formula	symmetry	case	theory	remark	biaxial σ_ideal (true stress, first peak) [GPa]	in-plane equibiaxial strain ΔL/L0 at the stress peak [%]	σ_ideal/M_biaxial
SiC	P6₃mc	4H phase, isotropic in-plane tensile strain in (101̄0), relaxed along the plane normal	DFT (r2SCAN)	not checked against measurements; in r2SCAN an instability sets in before the peak	47.1	18	0.081